First-principles data

## In₅AsP₄ [P-4m2]
r2SCAN+rVV10 results
volume: 26.0 Å³/atom